[HSE06 on r²SCAN geometries] amorphous-phase InGaZnO4, O atom (bonded to 2 In and 1 Zn at 2.04 to 2.10 Å), defect-free, quenched sample 5 (remark: such values missed their lab check; a learned potential made the glass): electric quadrupole coupling constant C_Q of the O-17 nucleus = 4.03 MHz